1. monoclinic ZrO$_2$, interstitial Zr (Zr$_{\mathrm{i}}$), charge 0, atom: O with 4 Zr at 2.14 to 2.22 Å, 2.2 Å from the defect: r2SCAN ground-state partial charge on oxygen from Bader analysis -1.36 e, Δq$_{Bader}$(O) relative to the pristine bulk -0.06 e
2. one H2 molecule on free-standing monolayer 1H-WSe2 with two Se vacancies, one in each face and as close as they can be, in its physisorption well: HSE06-D3(BJ) on r2SCAN+rVV10 geometries (remark: the molecule can also react with the sheet) calculated E$_{LUMO}$ − E$_{HOMO}$ at Γ (79 sheet atoms per periodic cell) 1.68 eV
3. an isolated pair of neutral Xe and W atoms, lowest electronic state found, head-on collision, by centre-of-mass energy: scalar-relativistic CCSD(T) (remark: not checked against measurements; lacks spin-orbit coupling, which matters here) distance of closest approach at 1 eV 2.484 angstrom, distance of closest approach at 10 eV 1.882 angstrom, distance of closest approach at 30 eV 1.603 angstrom, distance of closest approach at 100 eV 1.291 angstrom
4. gas-phase dissociation ZnCp2⁺ → ZnCp + Cp⁺: ωB97M-V//ωB97X-D3(BJ) (remark: not checked against measurements) dissociation energy at 0 K 3.35 eV
5. α-AlF$_3$(01$\bar{1}$2) at the pentacoordinated surface site, ligand transfer F* + SiHCl(CH3)2 → Cl* + SiHF(CH3)2, which hands Cl to a top Al atom (originally bonded to 5 F), periodic surface cell, 1.92 nm² in area: r2SCAN+rVV10 (remark: this method missed its lab check on barriers) intrinsic activation energy (relative to the adsorbed reactant) 0.60 eV, transition state energy with respect to the separated reactants -0.51 eV, reverse activation energy from the adsorbed products 0.44 eV
6. oxygen interstitial (O_i) in a-In-Ga-Zn-O with In:Ga:Zn = 2:3:1, at a site where it rests at charge 0 as a peroxide ion, with O bonded to Ga at 1.93 Å, In at 2.18 Å, In at 2.41 Å, and O bonded to Ga at 2.04 Å, Ga at 2.25 Å: DD-PBE0 (remark: a learned potential made the glass; not checked against measurements, and a related check on crystals missed; a single hole may be bound too weakly; one site in one model) transition level ε(0/-) measured down from the CBM 1.35 eV, transition level ε(-/2-) measured down from the CBM 1.89 eV, transition level ε(0/-) measured from the VBM 2.40 eV, transition level ε(-/2-) measured from the VBM 1.85 eV
7. H-covered Si0.75Ge0.25(001)-2×1, strained to the lattice of Si (−1.0%), reaction Si3H8(g) + H* → SiH3* + Si2H6(g) (exchange with a surface group; the molecule's Si atom gives one of its own H atoms to the leaving group, and takes the surface's) at a surface Si atom, 2.36 nm² cell: transition-state theory on ωB97M-V//r2SCAN+rVV10 (remark: not checked against measurements; one random arrangement of the alloy) log10(k/s⁻¹) from the adsorbed state at 800 °C 3.8, log10(k/s⁻¹) from the adsorbed state at 1000 °C 5.3
8. gaseous Ru(OH)3⁻, singlet, anion of: trihydroxoruthenium: ωB97X-D3(BJ) (remark: a ground state's spin is unsure) zero-point vibrational energy 1.111 eV, harmonic wavenumber of the lowest-frequency vibration 155 1/cm, highest harmonic vibrational frequency 3761 1/cm
9. amorphous oxide with a metal composition of In:Ga:Zn = 1:3:2, Zn atom (neighbours O at 1.97, 1.97 and 2.07 Å; nearest metal Ga at 2.79 Å; 1.37 Å from the defect) at an O vacancy (charge +1; the missing O was bonded to 1 Ga and 3 Zn; nearest metals Zn at 1.4 Å, Ga at 1.6 Å, Ga at 3.2 Å, Zn at 3.2 Å and Ga at 3.6 Å): HSE06 on r2SCAN geometries (remark: a learned potential made the glass; this form is never the stable one in HSE06) N$_s$↑ − N$_s$↓ in the atom's PAW sphere 0.078 electrons, on-site p spin magnetisation within the PAW radius 0.066 electrons, d-projected spin population within the atomic PAW sphere 0.005 electrons
10. pristine Ru(0001), reaction BuCHCH2 → C6H11* + H* (by C-H scission; BuCHCH2 = 1-hexene), surface cell area 1.01 nm², p = 10 Pa: transition-state theory on r2SCAN+rVV10 (remark: this method missed its lab check on sticking probabilities; assumes that the H is carried off) common logarithm of the net per-site reaction rate in s⁻¹ at 150 °C, competition from other reactions ignored 4.4, common logarithm of the net per-site reaction rate in s⁻¹ at 250 °C, competition from other reactions ignored 4.4, common logarithm of the net per-site reaction rate in s⁻¹ at 350 °C, competition from other reactions ignored 4.4, common logarithm of the net per-site reaction rate in s⁻¹ at 450 °C, competition from other reactions ignored 4.3
11. CHCHCC adsorbed on the Mo/N-terminated (001) surface of β-Mo$_2$N: rev-vdW-DF2 nearest surface Mo distance from adsorbate C 2.14 angstrom, longest intra-adsorbate C-C bond length 1.46 angstrom, adsorbate C–H bond length 1.10 angstrom
12. gas-phase dissociative electron attachment e⁻ + NEtMe2 → NEtMe + CH3⁻, parent molecule: ethyldimethylamine: r2SCAN-D4//ωB97X-D3(BJ) (remark: not checked against measurements) thermodynamic energy threshold E$_{thr}$ at 0 K 2.97 eV